Simulation summary

formula  space group  system  theory  mean distance to the closest neighbouring atom [Å]  distance between the top and bottom atomic planes of the slab [Å]  closest atom–atom distance [Å]
orthorhombic Ni2GeSi  Pmn21  (100) slab, 10.1 Å film  PBEsol  2.280  8.584  2.228
CoNiB  Ima2  (010) surface, 9.9 Å film  PBE  2.026  8.991  1.884
L10 FePd  P4/mmm  (110) surface, 5.7 Å film  PBE  2.626  3.867  2.587
monoclinic aluminum orthotantalate  C2/m  (001) slab, 12.3 Å film  PBEsol  1.867  10.77  1.794